Calculated properties

binary-encounter-Bethe (BEB) theory on G0W0 levels//ωB97X-D3(BJ) gives gaseous tBu (name: tert-butyl radical) (remark: not checked against measurements) an electron-impact total ionization cross section (TICS) at 8 eV of 0.0827 Å², an electron-impact total ionization cross section (TICS) at 10 eV of 0.347 Å², an electron-impact total ionization cross section (TICS) at 12 eV of 0.577 Å², an electron-impact total ionization cross section (TICS) at 15 eV of 1.56 Å², an electron-impact total ionization cross section (TICS) at 20 eV of 4.32 Å² and an electron-impact total ionization cross section (TICS) at 30 eV of 8.31 Å².

binary-encounter-Bethe (BEB) theory on Hartree-Fock orbitals with an ωB97M-V threshold predicts that gaseous Ge(NHMe)(NEtMe) (name: (ethylmethylamido)(methylamido)germanium) (remark: not checked against measurements) has an electron-impact total ionization cross section (TICS) at 8 eV of 0.0128 Å², an electron-impact total ionization cross section (TICS) at 10 eV of 0.578 Å², an electron-impact total ionization cross section (TICS) at 12 eV of 1.54 Å² and an electron-impact total ionization cross section (TICS) at 15 eV of 3.25 Å².

binary-encounter-Bethe (BEB) theory on G0W0 levels//ωB97X-D3(BJ) gives gaseous HfOCl (name: chlorooxohafnium) (remark: not checked against measurements) an electron-impact total ionization cross section (TICS) at 8 eV of 0.0113 Å², an electron-impact total ionization cross section (TICS) at 10 eV of 0.348 Å², an electron-impact total ionization cross section (TICS) at 12 eV of 0.784 Å², an electron-impact total ionization cross section (TICS) at 15 eV of 2.42 Å², an electron-impact total ionization cross section (TICS) at 20 eV of 4.81 Å² and an electron-impact total ionization cross section (TICS) at 30 eV of 7.62 Å².

binary-encounter-Bethe (BEB) theory on G0W0 levels//ωB97X-D3(BJ) predicts that gaseous Ru(CO)3(PMe3) (name: tricarbonyl(trimethylphosphine)ruthenium) (remark: not checked against measurements) has an electron-impact total ionization cross section (TICS) at 8 eV of 0.226 Å², an electron-impact total ionization cross section (TICS) at 10 eV of 1.32 Å², an electron-impact total ionization cross section (TICS) at 12 eV of 2.70 Å², an electron-impact total ionization cross section (TICS) at 15 eV of 5.06 Å², an electron-impact total ionization cross section (TICS) at 20 eV of 11.2 Å² and an electron-impact total ionization cross section (TICS) at 30 eV of 20.2 Å².

binary-encounter-Bethe (BEB) theory on G0W0 levels//ωB97X-D3(BJ) predicts that gaseous InEt (name: ethylindium) (remark: not checked against measurements) has an electron-impact total ionization cross section (TICS) at 8 eV of 0.237 Å², an electron-impact total ionization cross section (TICS) at 10 eV of 0.891 Å², an electron-impact total ionization cross section (TICS) at 12 eV of 1.51 Å², an electron-impact total ionization cross section (TICS) at 15 eV of 2.97 Å², an electron-impact total ionization cross section (TICS) at 20 eV of 5.41 Å² and an electron-impact total ionization cross section (TICS) at 30 eV of 8.62 Å².

binary-encounter-Bethe (BEB) theory on G0W0 levels//ωB97X-D3(BJ) predicts that gaseous HfCl(OMe) (name: chloro(methoxo)hafnium) (remark: not checked against measurements; the spin-orbit correction may lower a closed shell slightly too much) has an electron-impact total ionization cross section (TICS) at 8 eV of 0.319 Å², an electron-impact total ionization cross section (TICS) at 10 eV of 1.13 Å², an electron-impact total ionization cross section (TICS) at 12 eV of 1.91 Å², an electron-impact total ionization cross section (TICS) at 15 eV of 3.88 Å², an electron-impact total ionization cross section (TICS) at 20 eV of 6.85 Å² and an electron-impact total ionization cross section (TICS) at 30 eV of 10.6 Å².

binary-encounter-Bethe (BEB) theory on G0W0 levels//ωB97X-D3(BJ) predicts that gaseous SnI (name: tin monoiodide) (remark: not checked against measurements) has an electron-impact total ionization cross section (TICS) at 8 eV of 0.303 Å², an electron-impact total ionization cross section (TICS) at 10 eV of 0.927 Å², an electron-impact total ionization cross section (TICS) at 12 eV of 2.65 Å², an electron-impact total ionization cross section (TICS) at 15 eV of 4.88 Å², an electron-impact total ionization cross section (TICS) at 20 eV of 7.62 Å² and an electron-impact total ionization cross section (TICS) at 30 eV of 10.3 Å².

binary-encounter-Bethe (BEB) theory on Hartree-Fock orbitals with an ωB97M-V threshold gives gaseous Mn(iPr-amd)2 (name: bis(N,N'-diisopropylacetamidinato)manganese) (remark: not checked against measurements; its ionization threshold is unsure) an electron-impact total ionization cross section (TICS) at 8 eV of 0.409 Å², an electron-impact total ionization cross section (TICS) at 10 eV of 1.29 Å², an electron-impact total ionization cross section (TICS) at 12 eV of 2.48 Å², an electron-impact total ionization cross section (TICS) at 15 eV of 6.37 Å², an electron-impact total ionization cross section (TICS) at 20 eV of 17.0 Å² and an electron-impact total ionization cross section (TICS) at 30 eV of 33.5 Å².

binary-encounter-Bethe (BEB) theory on G0W0 levels//ωB97X-D3(BJ) predicts that gaseous HfCpH2 (name: (cyclopentadienyl)dihydridohafnium) (remark: not checked against measurements) has an electron-impact total ionization cross section (TICS) at 8 eV of 0.303 Å², an electron-impact total ionization cross section (TICS) at 10 eV of 0.830 Å², an electron-impact total ionization cross section (TICS) at 12 eV of 2.36 Å², an electron-impact total ionization cross section (TICS) at 15 eV of 4.76 Å², an electron-impact total ionization cross section (TICS) at 20 eV of 8.75 Å² and an electron-impact total ionization cross section (TICS) at 30 eV of 14.0 Å².

binary-encounter-Bethe (BEB) theory on G0W0 levels//ωB97X-D3(BJ) predicts that gaseous Bi(NH2) (name: amidobismuth) (remark: not checked against measurements) has an electron-impact total ionization cross section (TICS) at 8 eV of 0.0920 Å², an electron-impact total ionization cross section (TICS) at 10 eV of 0.857 Å², an electron-impact total ionization cross section (TICS) at 12 eV of 1.79 Å², an electron-impact total ionization cross section (TICS) at 15 eV of 3.16 Å², an electron-impact total ionization cross section (TICS) at 20 eV of 4.97 Å² and an electron-impact total ionization cross section (TICS) at 30 eV of 7.11 Å².